Simulation summary

## 4H-SiC [P63mc], F on C's site next to Ge on Si's site, 4H polytype, charge -1, on the C site with 4 Si at 1.88 to 1.90 Å and the Si site with 4 C at 1.88 to 1.89 Å
r2SCAN results
Bader charge of C (one atom 3.6 Å from the defect's centre): -2.79 e
Bader charge of Si (one atom 4.1 Å from the defect's centre): 2.77 e
Bader charge of Si (one atom 5.0 Å from the defect's centre): 2.74 e
Bader charge of C (one atom 5.5 Å from the defect's centre): -2.79 e
Bader charge of C (one atom 5.6 Å from the defect's centre): -2.79 e

## monoclinic HfO2, Nb_{Hf}-O_{i} complex, charge-state-specific ground-state geometry
r2SCAN results
remark: not checked against measurements
relaxation volume (charge -1, Fermi level at the valence band top): -0.8 Å³
relaxation volume (charge -1, Fermi level at the conduction band bottom): -1.7 Å³
slope of the formation energy with tensile biaxial strain in the (001) plane (charge -1, Fermi level at the valence band top): 97 meV/%
slope of the formation energy with tensile strain under uniaxial stress along [100] (charge -1, Fermi level at the valence band top): 43 meV/%